CuCs<sub>2</sub>Sb in Cmcm, No. 63 by r²SCAN+rVV10 => nearest-neighbour Cu–Sb distance 2.49 Å, nearest-neighbour Cs–Cu distance 3.62 Å
Ru<sub>5</sub>Hf<sub>2</sub>GeB<sub>2</sub> in P4/mbm, No. 127 by DFT-r2SCAN => ε′(633 nm) 13, ε<sub>2</sub> at 633 nm 18
BiAc<sub>4</sub>Te<sub>3</sub> in I4/mmm, No. 139 by r²SCAN+rVV10 => heat of formation -1.67 eV/atom
C<sub>12</sub>H<sub>13</sub>N<sub>3</sub>S in P-1, No. 2 by r²SCAN+rVV10 => theoretical E<sub>g</sub>^dir 2.90 eV
PuRb<sub>5</sub>O<sub>6</sub> in C2/m, No. 12 by r²SCAN+U => net magnetization 0.048 T
LaP<sub>3</sub>O<sub>9</sub> in Cc, No. 9 by DFT-r2SCAN => ρ 2.97 g/cm³; vs observed: LaP3O9 (amorphous): density = 3.26 g/cm³ (melt-quenched glass)
CrCo<sub>2</sub>TlCl<sub>8</sub> in R-3, No. 148 by DFT-HSE06 => magnitude of the largest Cr magnetic moment within atomic spheres 2.74 μB, magnitude of the largest Co magnetic moment within atomic spheres 2.57 μB
RbAgH<sub>2</sub>F<sub>4</sub> in I222, No. 23 by DFT-r2SCAN => E<sub>hull</sub> 36 meV per atom, atomisation energy per atom 3.38 eV/atom, ρ 4.02 g/cm³
MgCuCl<sub>4</sub> in P2<sub>1</sub>/c, No. 14 by r²SCAN+rVV10 => heat of formation -1.49 eV/atom
Zn<sub>3</sub>Cu<sub>2</sub>Hf<sub>3</sub> in P-62m, No. 189 by DFT-r2SCAN => heat of formation -0.17 eV/atom
Nb<sub>2</sub>AgSe<sub>4</sub> in P3m1, No. 156 by r²SCAN+rVV10 => ε′(633 nm) 13, ε<sub>2</sub> at 633 nm 3.6
Tl<sub>4</sub>Hg<sub>3</sub>S<sub>2</sub> in C2/m, No. 12 by r²SCAN+rVV10 => theoretical electronic band gap E<sub>g</sub> with SOC included 0.00 eV
C<sub>30</sub>H<sub>22</sub>Cl<sub>2</sub>CuN<sub>2</sub>O<sub>12</sub> in P-1, No. 2 by r²SCAN+rVV10 => depth of the other spin channel's band edge below the valence band maximum 0.08 eV, onset of opposite-spin states above the bottom of the conduction band 0.27 eV
VMg<sub>2</sub>CaF<sub>8</sub> in Cmmm, No. 65 by r²SCAN+U => average Bader volume per Ca atom 11.3 Å³, average Bader volume per Mg atom 4.6 Å³, average Bader volume per V atom 10.4 Å³, average Bader volume per F atom 14.8 Å³
Ga<sub>5</sub>Sr<sub>3</sub> in Cmcm, No. 63 by DFT-r2SCAN => mean imaginary part of the interband dielectric function from 800 to 2500 nm 22
LaOF in Pnma, No. 62 by r²SCAN shifted to the HSE06 gap => long-wavelength refractive index 1.81, ion-clamped dielectric constant 3.29, refractive index at 589 nm 1.84, optical birefringence (λ → ∞) 0.029, birefringence at 589 nm 0.031, V<sub>d</sub> 51